DFT results

With HSE06 hybrid DFT, we obtain for B on Si's site next to F on C's site in 4H-SiC (P63mc) (4H polytype, charge +1, spin 1/2, on the hexagonal site of Si and the quasi-cubic site of C, about C1 symmetry, nucleus: Si with 4 C at 1.88 to 1.89 Å, 2.89 Å from the atom with the most spin) (remark: this charge is never the stable one; the isotropic part lacks core polarization) a principal ²⁹Si hyperfine value (smallest in size) of -29.1 MHz, a principal ²⁹Si hyperfine value (middle in size) of -30.4 MHz and a principal ²⁹Si hyperfine value (largest in size) of -34.9 MHz.
With HSE06 hybrid DFT, we obtain for Ir on Si's site in beta-Si3N4 (P63/m) (charge -2, spin 1/2, about C1 symmetry, nucleus: Si with 4 N at 1.64 to 1.76 Å, 3.14 Å from the atom with the most spin) (remark: the ground state is unsure; the isotropic part lacks core polarization) a principal ²⁹Si hyperfine value (smallest in size) of 7.02 MHz, a principal ²⁹Si hyperfine value (middle in size) of 9.44 MHz and a principal ²⁹Si hyperfine value (largest in size) of 10.4 MHz.
Calculations on a Se substitutional complexed with a Ge substitutional in Si-I (charge +1, spin 1/2, about C3v symmetry, nucleus: Si with 4 Si at 2.35 to 2.36 Å, 3.67 Å from the atom with the most spin, mean of 3 alike) with HSE06 hybrid DFT (remark: probably depends on the cell's size; the isotropic part lacks core polarization) yield a principal ²⁹Si hyperfine value (smallest in size) of -9.46 MHz, a principal ²⁹Si hyperfine value (middle in size) of -10.3 MHz and a principal ²⁹Si hyperfine value (largest in size) of -11.7 MHz.
With HSE06 hybrid DFT, we obtain for a N dopant on an O site in tetragonal ZrSiO4 (I41/amd, tetragonal) (charge +3, spin 1, about C1 symmetry, nucleus: Si with 4 O at 1.58 to 1.77 Å, 2.41 Å from the atom with the most spin) (remark: this charge is never the stable one; a lower, rearranged state exists; the isotropic part lacks core polarization) a principal ²⁹Si hyperfine value (smallest in size) of -18.7 MHz, a principal ²⁹Si hyperfine value (middle in size) of -19.0 MHz and a principal ²⁹Si hyperfine value (largest in size) of -26.0 MHz.